Relaxed structures from a DFT study of SiCl2SiCl3 adsorbed on Si/Ti-terminated C54-TiSi2(131) (axes a < b < c)

They can include metastable forms and reference structures, such as a clean host or a free molecule. Learned potentials proposed many of the starting structures, and made any amorphous part.

A slab (Cl5Si50Ti24), relaxed in rev-vdW-DF2 with the first 36 atoms held:
79
Lattice="11.2998 0 0 -0.3276 9.7828 0 0 0 25" pbc="T T F"
Ti 2.534 0.134 6.02
Si -0.004 1.211 6
Si 8.731 2.317 6.04
Ti 6.192 3.394 6.02
Si 3.653 4.472 6
Si 1.088 5.578 6.04
Ti 9.849 6.655 6.02
Si 7.311 7.733 6
Si 4.746 8.839 6.04
Si 6.667 0.95 6.575
Si 4.103 2.057 6.615
Ti 1.564 3.134 6.596
Si 10.325 4.211 6.575
Si 7.76 5.317 6.615
Ti 5.221 6.395 6.596
Si 2.682 7.472 6.575
Si 0.117 8.578 6.615
Ti 8.879 9.656 6.596
Si 4.083 0.167 8.302
Si 1.518 1.274 8.342
Ti 10.279 2.351 8.322
Si 7.74 3.428 8.302
Si 5.175 4.535 8.342
Ti 2.636 5.612 8.322
Si 0.098 6.689 8.302
Si 8.832 7.796 8.342
Ti 6.294 8.873 8.322
Si 8.189 1.013 8.918
Ti 5.651 2.09 8.898
Si 3.112 3.168 8.878
Si 0.547 4.274 8.918
Ti 9.308 5.351 8.898
Si 6.769 6.428 8.878
Si 4.204 7.535 8.918
Ti 1.666 8.612 8.898
Si 10.427 9.69 8.878
Si 4.181 5.632 10.623
Ti 10.353 7.854 10.647
Si 7.822 8.905 10.614
Si 5.588 0.244 10.681
Ti 3.06 1.325 10.652
Si 0.514 2.419 10.65
Si 9.245 3.506 10.697
Ti 6.711 4.579 10.687
Si 1.595 6.771 10.675
Si 0.953 0.014 11.221
Ti 9.723 1.034 11.171
Si 7.226 2.123 11.176
Si 10.828 5.388 11.161
Ti 5.753 7.549 11.188
Si 3.225 8.674 11.191
Si 4.636 3.227 11.26
Ti 2.11 4.307 11.289
Si 8.258 6.53 11.289
Ti 7.108 0.249 12.884
Si 4.671 1.28 12.903
Si 2.037 2.421 12.928
Si 8.333 4.573 12.91
Ti 3.127 6.803 12.869
Si 0.613 7.955 12.883
Si 9.249 8.985 12.944
Ti 10.8 3.539 13.028
Si 5.613 5.703 12.966
Si 0.963 5.594 13.246
Si 11.22 0.978 13.374
Ti 6.235 3.235 13.444
Si 8.718 2.079 13.47
Ti 9.858 6.561 13.53
Si 7.235 7.545 13.492
Si 4.773 8.573 13.501
Ti 2.529 0.025 13.635
Si 3.732 4.187 13.662
Si 2.866 5.862 15.175
Cl 11.07 3.386 15.655
Cl 2.524 0.17 15.866
Cl 10.439 6.666 15.969
Si 0.783 5.197 16.196
Cl 4.058 6.117 16.892
Cl 0.843 5.053 18.253

A slab (Cl5Si50Ti24), relaxed in rev-vdW-DF2 with the first 36 atoms held:
79
Lattice="11.2998 0 0 -0.3276 9.7828 0 0 0 25" pbc="T T F"
Ti 2.534 0.134 6.02
Si -0.004 1.211 6
Si 8.731 2.317 6.04
Ti 6.192 3.394 6.02
Si 3.653 4.472 6
Si 1.088 5.578 6.04
Ti 9.849 6.655 6.02
Si 7.311 7.733 6
Si 4.746 8.839 6.04
Si 6.667 0.95 6.575
Si 4.103 2.057 6.615
Ti 1.564 3.134 6.596
Si 10.325 4.211 6.575
Si 7.76 5.317 6.615
Ti 5.221 6.395 6.596
Si 2.682 7.472 6.575
Si 0.117 8.578 6.615
Ti 8.879 9.656 6.596
Si 4.083 0.167 8.302
Si 1.518 1.274 8.342
Ti 10.279 2.351 8.322
Si 7.74 3.428 8.302
Si 5.175 4.535 8.342
Ti 2.636 5.612 8.322
Si 0.098 6.689 8.302
Si 8.832 7.796 8.342
Ti 6.294 8.873 8.322
Si 8.189 1.013 8.918
Ti 5.651 2.09 8.898
Si 3.112 3.168 8.878
Si 0.547 4.274 8.918
Ti 9.308 5.351 8.898
Si 6.769 6.428 8.878
Si 4.204 7.535 8.918
Ti 1.666 8.612 8.898
Si 10.427 9.69 8.878
Si 0.521 2.373 10.635
Si 4.174 5.654 10.623
Si 7.835 8.913 10.625
Si 5.594 0.259 10.686
Ti 3.054 1.328 10.67
Si 9.255 3.517 10.684
Ti 6.698 4.601 10.656
Si 1.619 6.77 10.68
Ti 10.363 7.842 10.681
Si 7.213 2.155 11.184
Ti 2.106 4.29 11.163
Si 10.879 5.399 11.191
Ti 5.744 7.566 11.184
Si 3.242 8.665 11.18
Ti 9.728 1.027 11.257
Si 4.616 3.263 11.29
Si 8.27 6.526 11.27
Si 0.637 9.764 11.283
Ti 7.135 0.269 12.885
Si 4.676 1.286 12.9
Ti 10.764 3.545 12.911
Si 8.264 4.593 12.857
Ti 3.145 6.799 12.887
Si 0.692 7.766 12.907
Si 1.996 2.489 12.977
Si 5.633 5.742 12.957
Si 9.278 8.932 12.992
Si 0.052 0.995 13.443
Si 8.661 2.177 13.434
Ti 2.225 9.772 13.448
Ti 6.195 3.282 13.533
Si 3.61 4.31 13.476
Si 1.189 5.292 13.469
Si 7.197 7.582 13.497
Si 4.762 8.622 13.525
Ti 9.878 6.463 13.571
Si 10.16 3.925 15.308
Cl 9.839 6.259 15.947
Cl 6.271 3.695 16
Si 8.303 3.276 16.696
Cl 0.245 3.468 16.841
Cl 8.312 1.24 17.029
Cl 8.25 4.204 18.53

A slab (Cl5Si50Ti24), relaxed in rev-vdW-DF2 with the first 36 atoms held:
79
Lattice="11.2998 0 0 -0.3276 9.7828 0 0 0 25" pbc="T T F"
Ti 2.534 0.134 6.02
Si -0.004 1.211 6
Si 8.731 2.317 6.04
Ti 6.192 3.394 6.02
Si 3.653 4.472 6
Si 1.088 5.578 6.04
Ti 9.849 6.655 6.02
Si 7.311 7.733 6
Si 4.746 8.839 6.04
Si 6.667 0.95 6.575
Si 4.103 2.057 6.615
Ti 1.564 3.134 6.596
Si 10.325 4.211 6.575
Si 7.76 5.317 6.615
Ti 5.221 6.395 6.596
Si 2.682 7.472 6.575
Si 0.117 8.578 6.615
Ti 8.879 9.656 6.596
Si 4.083 0.167 8.302
Si 1.518 1.274 8.342
Ti 10.279 2.351 8.322
Si 7.74 3.428 8.302
Si 5.175 4.535 8.342
Ti 2.636 5.612 8.322
Si 0.098 6.689 8.302
Si 8.832 7.796 8.342
Ti 6.294 8.873 8.322
Si 8.189 1.013 8.918
Ti 5.651 2.09 8.898
Si 3.112 3.168 8.878
Si 0.547 4.274 8.918
Ti 9.308 5.351 8.898
Si 6.769 6.428 8.878
Si 4.204 7.535 8.918
Ti 1.666 8.612 8.898
Si 10.427 9.69 8.878
Si 0.531 2.397 10.63
Si 4.173 5.633 10.624
Si 7.835 8.921 10.628
Si 5.606 0.247 10.673
Ti 3.056 1.31 10.671
Si 9.256 3.519 10.679
Ti 6.705 4.589 10.664
Si 1.606 6.787 10.693
Ti 10.353 7.866 10.67
Ti 5.766 7.551 11.139
Ti 9.738 1.048 11.19
Si 7.232 2.147 11.176
Si 10.867 5.421 11.19
Si 3.245 8.651 11.203
Si 0.964 0.003 11.275
Si 4.617 3.243 11.267
Ti 2.072 4.312 11.306
Si 8.267 6.52 11.268
Ti 7.128 0.28 12.882
Si 4.693 1.237 12.871
Ti 10.796 3.538 12.894
Si 8.322 4.543 12.879
Ti 3.121 6.794 12.911
Si 0.593 7.865 12.902
Si 1.951 2.385 12.979
Si 5.637 5.767 12.971
Si 9.289 9.009 12.98
Ti 6.205 3.25 13.439
Si 3.729 4.205 13.412
Si 7.253 7.571 13.439
Si 11.17 1.066 13.521
Si 8.739 2.109 13.519
Ti 9.812 6.536 13.5
Si 4.865 8.519 13.48
Si 1.012 5.44 13.552
Ti 2.279 9.715 13.63
Si 2.135 7.08 15.208
Cl 2.925 0.306 15.854
Cl 9.626 6.435 15.966
Si 0.177 7.397 16.597
Cl 3.47 6.591 16.765
Cl 10.788 9.294 16.973
Cl 0.447 6.471 18.412

A slab (Cl5Si50Ti24), relaxed in rev-vdW-DF2 with the first 36 atoms held:
79
Lattice="11.2998 0 0 -0.3276 9.7828 0 0 0 25" pbc="T T F"
Ti 2.534 0.134 6.02
Si -0.004 1.211 6
Si 8.731 2.317 6.04
Ti 6.192 3.394 6.02
Si 3.653 4.472 6
Si 1.088 5.578 6.04
Ti 9.849 6.655 6.02
Si 7.311 7.733 6
Si 4.746 8.839 6.04
Si 6.667 0.95 6.575
Si 4.103 2.057 6.615
Ti 1.564 3.134 6.596
Si 10.325 4.211 6.575
Si 7.76 5.317 6.615
Ti 5.221 6.395 6.596
Si 2.682 7.472 6.575
Si 0.117 8.578 6.615
Ti 8.879 9.656 6.596
Si 4.083 0.167 8.302
Si 1.518 1.274 8.342
Ti 10.279 2.351 8.322
Si 7.74 3.428 8.302
Si 5.175 4.535 8.342
Ti 2.636 5.612 8.322
Si 0.098 6.689 8.302
Si 8.832 7.796 8.342
Ti 6.294 8.873 8.322
Si 8.189 1.013 8.918
Ti 5.651 2.09 8.898
Si 3.112 3.168 8.878
Si 0.547 4.274 8.918
Ti 9.308 5.351 8.898
Si 6.769 6.428 8.878
Si 4.204 7.535 8.918
Ti 1.666 8.612 8.898
Si 10.427 9.69 8.878
Ti 3.064 1.317 10.644
Si 0.514 2.389 10.624
Si 4.173 5.652 10.616
Si 7.836 8.928 10.638
Si 5.598 0.248 10.683
Si 9.257 3.494 10.679
Ti 6.698 4.582 10.661
Si 1.604 6.769 10.681
Ti 10.37 7.841 10.651
Si 7.192 2.131 11.202
Ti 2.093 4.3 11.189
Si 10.857 5.391 11.174
Si 8.269 6.53 11.232
Ti 5.745 7.567 11.178
Si 3.238 8.666 11.171
Si 0.636 9.778 11.247
Ti 9.725 1.046 11.29
Si 4.597 3.268 11.277
Si 4.674 1.304 12.857
Si 2.079 2.444 12.902
Si 8.261 4.622 12.908
Ti 3.151 6.815 12.871
Si 0.669 7.865 12.927
Si 9.334 8.932 12.934
Ti 7.143 0.275 13.007
Ti 10.861 3.567 12.974
Si 5.592 5.745 12.951
Si 0.08 0.975 13.401
Si 1.107 5.486 13.367
Si 7.255 7.502 13.382
Ti 2.568 0.01 13.451
Si 8.728 2.276 13.479
Ti 6.156 3.313 13.503
Si 3.585 4.359 13.476
Ti 9.857 6.512 13.546
Si 4.718 8.636 13.476
Si 9.55 4.271 15.149
Cl 7.263 0.261 15.568
Cl 0.233 3.45 15.722
Si 8.163 2.391 15.822
Cl 6.162 3.326 15.972
Cl 9.854 6.449 15.975
Cl 8.766 2.084 17.793

A slab (Cl5Si50Ti24), relaxed in rev-vdW-DF2 with the first 36 atoms held:
79
Lattice="11.2998 0 0 -0.3276 9.7828 0 0 0 25" pbc="T T F"
Ti 2.534 0.134 6.02
Si -0.004 1.211 6
Si 8.731 2.317 6.04
Ti 6.192 3.394 6.02
Si 3.653 4.472 6
Si 1.088 5.578 6.04
Ti 9.849 6.655 6.02
Si 7.311 7.733 6
Si 4.746 8.839 6.04
Si 6.667 0.95 6.575
Si 4.103 2.057 6.615
Ti 1.564 3.134 6.596
Si 10.325 4.211 6.575
Si 7.76 5.317 6.615
Ti 5.221 6.395 6.596
Si 2.682 7.472 6.575
Si 0.117 8.578 6.615
Ti 8.879 9.656 6.596
Si 4.083 0.167 8.302
Si 1.518 1.274 8.342
Ti 10.279 2.351 8.322
Si 7.74 3.428 8.302
Si 5.175 4.535 8.342
Ti 2.636 5.612 8.322
Si 0.098 6.689 8.302
Si 8.832 7.796 8.342
Ti 6.294 8.873 8.322
Si 8.189 1.013 8.918
Ti 5.651 2.09 8.898
Si 3.112 3.168 8.878
Si 0.547 4.274 8.918
Ti 9.308 5.351 8.898
Si 6.769 6.428 8.878
Si 4.204 7.535 8.918
Ti 1.666 8.612 8.898
Si 10.427 9.69 8.878
Si 0.512 2.394 10.618
Si 4.182 5.639 10.648
Ti 10.351 7.857 10.636
Si 7.831 8.914 10.623
Si 5.601 0.248 10.681
Ti 3.049 1.319 10.681
Si 9.246 3.523 10.691
Ti 6.71 4.594 10.685
Si 1.626 6.761 10.665
Ti 9.726 1.045 11.182
Si 7.228 2.144 11.182
Ti 2.091 4.277 11.235
Si 10.86 5.415 11.191
Ti 5.767 7.555 11.182
Si 3.243 8.652 11.197
Si 0.946 0.014 11.251
Si 4.619 3.242 11.278
Si 8.275 6.528 11.303
Si 0.62 7.836 12.738
Ti 7.127 0.271 12.889
Si 4.671 1.237 12.911
Ti 10.79 3.525 12.881
Si 8.34 4.567 12.937
Si 1.958 2.412 12.993
Si 5.647 5.76 13.003
Ti 3.081 6.814 12.957
Si 9.292 8.998 12.958
Ti 6.205 3.256 13.446
Si 3.699 4.25 13.424
Si 1.057 5.369 13.435
Si 11.179 1.054 13.485
Si 8.742 2.104 13.519
Si 7.287 7.569 13.513
Si 4.83 8.552 13.504
Ti 2.222 9.709 13.55
Ti 9.908 6.551 13.567
Si 1.993 7.332 15.194
Cl -0.218 7.139 15.794
Cl 2.068 9.566 15.957
Cl 2.453 4.391 17.14
Si 2.884 6.413 17.19
Cl 4.935 6.632 17.163
Cl 2.161 7.191 18.949
